When H at the (310)[001] Σ5 STGB of bcc W (1.26 solute atoms/nm²) is calculated with PBEsol (remark: the same calculation in r2SCAN missed its lab check), the minimum segregation energy over all sites, relative to the most stable bulk W site (negative if bound) is -1.08 eV.